Q: What does DFT (LDA) give for Ag$_2$AuCu$_5$ (space group No. 65) (remark: doubtful: it includes the strain energy of another functional's geometry)?
A: The energy of mixing from Au3Cu5 and Ag3Cu5 in the Cmmm structure is 0.972 meV/atom.

Task: estimate the DFT (LDA) result for AgAu$_2$Cu$_5$ (space group No. 65) (remark: doubtful: it includes the strain energy of another functional's geometry).
Answer: energy of mixing from Au3Cu5 and Ag3Cu5 in the Cmmm structure -17.16 meV/atom